According to hybrid DFT (HSE06), Ba5 O18 Pb1 Sr2 Ta4 (P6̄) (remark: doubtful: the cell and its end members may not have kept one structure) has a Ba₃SrTa₂O₉–Pb₃SrTa₂O₉ mixing energy (P63/m endmembers as reference) of 8.506 meV/atom. At the EAM (force field) level, L12-ordered Au₃Cu (-4.5% [111] uniaxial strain, lateral dimensions fixed) shows a strain-induced change in total energy of 31.42 meV/atom and a stress along the uniaxial loading direction (positive for tension) of -15.45 GPa. At the MACE-MPA-0 (machine-learned potential) level, Nb1 Zn2 Zr3 (P4/mmm) shows a C44 of 52.89 GPa, an isotropic Poisson ratio (VRH) of 0.331, a polycrystalline longitudinal sound velocity of 4.634 km/s, a transverse acoustic velocity v_T in polycrystalline form of 2.328 km/s and a Debye temperature Θ_D from the average sound velocity of 289.0 K. According to SevenNet-0 (machine-learned potential), Cu2 Mn1 Se4 Si1 (Fmm2) has a ΔE_f of -0.35 eV/atom. According to HSEsol, Ga3PAsBi (Imm2) has a calculated electronic band gap of 0.21 eV. According to PET-OMAD-S+D3(BJ) (machine-learned potential), S2 Se4 Sn2 Zr1 (C2/m) (under 2 GPa) (remark: without LO-TO splitting) has a maximum zone-center phonon frequency (no LO-TO splitting) of 312 cm-1. At the DFT-PBEsol level, Rh2CuAl3 (Cmmm) (remark: without LO-TO splitting) shows a maximum zone-center phonon frequency (no LO-TO splitting) of 351 cm-1. At the DFT (r2SCAN) level, N4 W1 Zn3 (I4̄2m) shows a lowest optical phonon frequency at Γ (imaginary shown as negative) of 146.2 cm-1, an average lattice thermal conductivity at room temperature of 41.78 W m-1 K-1, a 300 K lattice thermal conductivity (LTC) transverse to the c axis of 41.33 W m-1 K-1 and an orientation-averaged phonon thermal conductivity at room temperature for isotopically pure material of 47.29 W m-1 K-1. At the DFT-PBEsol level, Al2 O6 W1 (P3̄1m) shows a total (electronic + ionic) dielectric constant of 24.1. At the DFT (r2SCAN) level, ordered Pd₄Te₀.₅S₀.₅ (P4̄) ((001)-plane biaxial strain: -2.4%) shows a lowest optical phonon frequency at Γ (imaginary shown as negative) of 60.29 cm-1. At the HISS level, Ge4 O9 Zn1 (C2) shows an atomic volume of 11.3 Å³ per atom. At the hybrid DFT (HSE06) level, Ag1 Al1 Sn1 Te4 (I4̄) shows a calculated minimum direct energy gap of 1.600 eV. At the rVV10 level, Cu1 O3 Si1 (Pmma) (+3% [010] uniaxial strain, lateral dimensions fixed) (remark: not the ground state) shows a largest single-site spin moment (m_max) of 0.663 μB, a strain-induced change in total energy of 10.75 meV/atom and a stress along the uniaxial loading direction (positive for tension) of 9.587 GPa. According to hybrid DFT (HSE06), As1 P2 Se1 Y4 (P2/m) ((001)-plane biaxial strain: +1.5%) has a calculated electronic band gap of 0.00 eV. According to DFT-PBEsol, Al1 Ga2 N2 P1 (P3m1) has a DOS near E_F (about ±0.2 eV) of 0.098 states/eV per atom. According to PET-OMat-S (machine-learned potential), Rh1 Ru6 Ti1 (Fm3̄m) (remark: without LO-TO splitting) has a maximum zone-center phonon frequency (no LO-TO splitting) of 225 cm-1.